Simulation summary

At the RPBE on rescaled r²SCAN geometries level, a free-standing 0.71 nm thick (0001) film of tungsten monocarbide (space group P-6m2, #187) (ordered array of 6.8 fluorine adatoms per nm² on the upper face of 5 atomic layers ending in tungsten on both sides) (remark: this method missed its lab check on elements' work functions) shows a work function (mean of the top and bottom faces) of 4.35 eV.

According to RPBE on rescaled r²SCAN geometries, a free-standing 0.89 nm thick (0001) film of rhenium (space group P63/mmc, #194) (4-atomic-layer-thick film) (remark: this method missed its lab check on elements' work functions) has a work function of 4.88 eV.

According to PBEsol on rescaled r²SCAN geometries, a free-standing 0.76 nm thick (111) film of cobalt monosilicide (space group P213, #198) (12 atomic layers, inequivalent faces, top face Co-terminated and cut 0.71 Å above the next Si layer, with an ordered Cl overlayer of 3 atoms/nm² on the top face) (remark: this method missed its lab check on elements' work functions) has a work function (mean of the top and bottom faces) of 5.12 eV.

At the RPBE on rescaled r²SCAN geometries level, a free-standing 0.81 nm thick (101) film of Al3Hf (space group I4/mmm) (D022 structure, 9 atomic layers, both faces Al-terminated and cut 0.90 Å above the next Al layer) (remark: this method missed its lab check on elements' work functions; partly reconstructed from the ideal cut) shows a work function of 4.00 eV.

According to r²SCAN+rVV10, I/Ru(0001) with 5.3 I atoms nm⁻² adsorbed on the originally clean surface (in-plane supercell area: 0.76 nm2) (remark: this method missed its lab check on level shifts) has a work function of 4.17 eV and a change in work function from the unmodified surface of -0.91 eV.

At the RPBE//r²SCAN+rVV10 level, Cl/Pd(111) with 11.4 Cl atoms nm⁻² adsorbed on the originally clean surface (in-plane supercell area: 0.79 nm2) (remark: a rebuilt layer, which a real surface needn't reach; its electronic state is in doubt; r2SCAN+rVV10 missed its lab check on level shifts; r2SCAN+rVV10's magnetism here may be an artefact) shows a work function of 5.71 eV and a change in work function from the unmodified surface of 0.68 eV.

According to rev-vdW-DF2//r²SCAN+rVV10, I/Nb(110) with 3.3 I atoms nm⁻² adsorbed on the originally clean surface (in-plane supercell area: 0.92 nm2) (remark: r2SCAN+rVV10 missed its lab check on level shifts) has a work function of 4.11 eV and a change in work function from the unmodified surface of -0.61 eV.

According to PBEsol on rescaled r²SCAN geometries, a free-standing 1 nm diameter [0001] nanowire of tantalum disilicide (space group P6222, #180) (36 atoms/cell, cell formula Ta12Si24) (remark: this method missed its lab check on elements' work functions; partly reconstructed from the ideal cut) has a work function of 4.53 eV.

At the RPBE on rescaled r²SCAN geometries level, a free-standing 0.86 nm diameter [0001] nanowire of Cu2Al3 (space group P-3m1, #164) (20 atoms/cell, cell formula Al12Cu8) (remark: this method missed its lab check on elements' work functions) shows a work function of 4.45 eV.

At the DFT-r2SCAN level, a free-standing 0.59 nm diameter [2-1-10] nanowire of niobium disilicide (space group P6222, #180) (9 atoms/cell, cell formula Nb3Si6) (remark: this method missed its lab check on elements' work functions; partly reconstructed from the ideal cut; magnetic here, unlike the bulk, perhaps spuriously) shows a work function of 4.14 eV.

According to DFT-r2SCAN, a free-standing 1.3 nm thick (110) film of scandium trialuminide (space group Pm-3m, #221) (ordered array of 4.2 nitrogen adatoms per nm² on the upper face of 9 atomic layers ending in aluminum on both sides) (remark: this method missed its lab check on elements' work functions) has a work function (mean of the top and bottom faces) of 4.20 eV.

At the RPBE on rescaled r²SCAN geometries level, a free-standing 1.35 nm diameter [010] nanowire of platinum monosilicide (space group Pnma, #62) (34 atoms/cell, cell formula Pt17Si17) (remark: this method missed its lab check on elements' work functions) shows a work function of 4.69 eV.